Simulation summary

Formula & Symmetry & Theory & Result \\
\hline
ScHf2N & C2221 & DFT-r2SCAN & crystal density 9.83 g/cc; signed distance to the hull of all other phases (positive above) 108 meV/atom; cohesive energy (E$_{coh}$) 6.38 eV atom⁻¹; Fermi-level density of states 0.70 per eV per atom \\
Ga$_{15}$PbSnSb$_{15}$ & R3m & DFT-HSE06 & calculated E$_{g}$ 0.5 eV \\
AlTi$_{6}$O$_{3}$ & R$\bar{3}$m & DFT-r2SCAN & mean atomic volume 12 Å³/atom \\
MgNiAs & F$\bar{4}$3m & r²SCAN+rVV10 & bulk modulus 107 GPa \\